DFT results

Task: estimate the r2SCAN+rVV10 with HSE06 band edges result for ε-GaSe(0001)/Y3TaO7(110).
Answer: valence offset (film less substrate) 1.50 eV and conduction offset (film less substrate) -1.78 eV

Task: estimate the r2SCAN+rVV10 with HSE06 band edges result for CaO(100)/Gd3Ga5O12(110) (remark: 4f levels left out).
Answer: valence offset (film less substrate) 0.63 eV and conduction offset (film less substrate) 0.74 eV

Task: estimate the r2SCAN+rVV10 with HSE06 band edges result for CaPtO3(110)/Ba2ZrS4(001).
Answer: valence offset (film less substrate) 0.72 eV and conduction offset (film less substrate) 2.47 eV

Q: What does r2SCAN+rVV10 with HSE06 band edges give for CdSnP2(100)/BaCu2O2(001)?
A: The valence offset (film less substrate) is 0.34 eV and the conduction offset (film less substrate) is -1.04 eV.

Q: What does r2SCAN+rVV10 with HSE06 band edges give for RbTmS2(0001)/c-BN(110) (remark: 4f levels left out)?
A: The valence offset (film less substrate) is 3.75 eV and the conduction offset (film less substrate) is 1.14 eV.

Task: estimate the r2SCAN+rVV10 with HSE06 band edges result for SrHBr(001)/InI(010).
Answer: valence offset (film less substrate) -2.21 eV and conduction offset (film less substrate) 1.15 eV

Task: estimate the r2SCAN+rVV10 result for I-42d CdGeAs2(101) on I-42d CdSiAs2(101), fit 2 (remark: not checked against measurements).
Answer: valence offset (film less substrate) 0.24 eV and conduction offset (film less substrate) -0.76 eV

Task: estimate the r2SCAN+rVV10 with HSE06 band edges result for Cu2ZnGeSe4(103)/FeAs2(010).
Answer: valence offset (film less substrate) 0.38 eV and conduction offset (film less substrate) -0.15 eV

Task: estimate the r2SCAN+rVV10 with HSE06 band edges result for hexagonal CdS(11-20)/BaSiF6(10-10).
Answer: valence offset (film less substrate) 4.30 eV and conduction offset (film less substrate) -3.82 eV

Q: What does r2SCAN+rVV10 with HSE06 band edges give for hexagonal GaN(10-10)/SrCu2O2(100)?
A: The valence offset (film less substrate) is -0.56 eV and the conduction offset (film less substrate) is -0.45 eV.

Task: estimate the r2SCAN+rVV10 with HSE06 band edges result for PbSe(100)/GaS(0001).
Answer: valence offset (film less substrate) 1.63 eV

Task: estimate the r2SCAN+rVV10 with HSE06 band edges result for Rb2Se3(010)/Co3O4(100).
Answer: valence offset (film less substrate) 0.38 eV and conduction offset (film less substrate) -1.27 eV

Task: estimate the r2SCAN+rVV10 with HSE06 band edges result for P-4m2 AlInAs2(100) [zincblende (110)] on C2/m Gd3BiO3(100) (remark: 4f levels left out).
Answer: valence offset (film less substrate) -1.27 eV and conduction offset (film less substrate) -0.49 eV

Q: What does r2SCAN+rVV10 with HSE06 band edges give for I-4 ZnIn2Se4(100) on F-43m SiGe(110)?
A: The valence offset (film less substrate) is -1.19 eV and the conduction offset (film less substrate) is -0.38 eV.

Task: estimate the r2SCAN+rVV10 with HSE06 band edges result for ScF3(110)/HfS2(0001).
Answer: valence offset (film less substrate) -5.51 eV and conduction offset (film less substrate) 1.44 eV